Computed values

r2SCAN molecular dynamics run on clean Ag(100), recoil ejection of Ag from the surface, topmost Ag, 8-fold coordinated to Ag atoms of the surface, recoiling along the outward normal with an initial 3.781 eV, lateral cell area 1.33 nm², 0 K, single MD trajectory finished: spin moment inside the atomic spheres of the silver at 22.18 fs = 0.00 μ_B, spin moment inside the atomic spheres of the silver at 40.82 fs = 0.00 μ_B, spin moment inside the atomic spheres of the silver at 65.33 fs = 0.00 μ_B, spin moment inside the atomic spheres of the silver at 93.27 fs = 0.00 μ_B, spin moment inside the atomic spheres of the silver at 120.41 fs = 0.00 μ_B, spin moment inside the atomic spheres of the silver at 156.38 fs = 0.00 μ_B